{"formula": "Pd₅MgCa₄", "sg": "P4/mmm", "xc": "r2SCAN meta-GGA", "ratio of absorption cross-section to particle volume for a small sphere suspended in water at wavelengths of 400 to 700 nm [μm²/μm³]": 38, "ratio of absorption cross-section to particle volume for a small sphere suspended in water at wavelengths of 700 to 1350 nm [μm²/μm³]": 4.2}
{"formula": "GaZnAu₅", "sg": "Cmcm", "xc": "r2SCAN meta-GGA", "ratio of absorption cross-section to particle volume for a small sphere suspended in water at wavelengths of 400 to 700 nm [μm²/μm³]": 18, "ratio of absorption cross-section to particle volume for a small sphere suspended in water at wavelengths of 700 to 1350 nm [μm²/μm³]": 3.3}
{"formula": "Y₆SiS₅", "sg": "C2/m", "xc": "r2SCAN meta-GGA", "ratio of absorption cross-section to particle volume for a small sphere suspended in water at wavelengths of 400 to 700 nm [μm²/μm³]": 26, "ratio of absorption cross-section to particle volume for a small sphere suspended in water at wavelengths of 700 to 1350 nm [μm²/μm³]": 22}
{"formula": "GaCoIr₂", "sg": "Fm-3m", "xc": "r2SCAN meta-GGA", "ratio of absorption cross-section to particle volume for a small sphere suspended in water at wavelengths of 400 to 700 nm [μm²/μm³]": 9.9, "ratio of absorption cross-section to particle volume for a small sphere suspended in water at wavelengths of 700 to 1350 nm [μm²/μm³]": 4.5}
{"formula": "Cu₂GdLiP₂", "sg": "P-3m1", "xc": "r2SCAN meta-GGA", "ratio of absorption cross-section to particle volume for a small sphere suspended in water at wavelengths of 400 to 700 nm [μm²/μm³]": 12, "ratio of absorption cross-section to particle volume for a small sphere suspended in water at wavelengths of 700 to 1350 nm [μm²/μm³]": 3.4}
{"formula": "Au₂CuMg", "sg": "P4/mmm", "xc": "r2SCAN meta-GGA", "ratio of absorption cross-section to particle volume for a small sphere suspended in water at wavelengths of 400 to 700 nm [μm²/μm³]": 21, "ratio of absorption cross-section to particle volume for a small sphere suspended in water at wavelengths of 700 to 1350 nm [μm²/μm³]": 2.0}
{"formula": "Rh₃ZrSc₂", "sg": "Cmmm", "xc": "r2SCAN meta-GGA", "ratio of absorption cross-section to particle volume for a small sphere suspended in water at wavelengths of 400 to 700 nm [μm²/μm³]": 18, "ratio of absorption cross-section to particle volume for a small sphere suspended in water at wavelengths of 700 to 1350 nm [μm²/μm³]": 7.4}
{"formula": "SrPt3Zn2", "sg": "P6/mmm", "xc": "r2SCAN meta-GGA", "ratio of absorption cross-section to particle volume for a small sphere suspended in water at wavelengths of 400 to 700 nm [μm²/μm³]": 18, "ratio of absorption cross-section to particle volume for a small sphere suspended in water at wavelengths of 700 to 1350 nm [μm²/μm³]": 5.2}